Computed values

* hydroxyl-covered monoclinic ZrO2(-111) with a bridging OH density of 4.5 × 10¹⁴ cm⁻², O atom (bonded to S, and to Zr of the surface) of intact adsorbed MeSO3H, at a coverage of 0.75/nm²: HSE06 ΔSCF on r²SCAN+rVV10 geometries (remark: its lab check passed, but had no case like this; at best metastable, as a reacted form is lower; a bond of the surface opens) core-level O 1s binding energy (from the vacuum level of the adsorbate-free surface, calibrated to one measured line) 537.16 eV, core-level O 1s binding-energy shift (relative to the substrate's own line) 2.52 eV
* La2O3(0001) (hexagonal, hydroxylated, 10.0 OH/nm²), surface O atom (bonded to 5 La; 3.3 Å below the adsorbate-free surface's top heavy atom) beside reacted HCOOH (split into CHO2 (on La) and H (on O)), at a coverage of 0.83/nm²: PBEsol ΔSCF on r²SCAN+rVV10 geometries (remark: its lab check passed, but had no case like this; one of several forms of this termination; the surface is metastable, as it has a lower form; other products may be lower; a little less sure, as it converged slowly) core-level O 1s binding energy (from the vacuum level of the adsorbate-free surface, calibrated to one measured line) 532.05 eV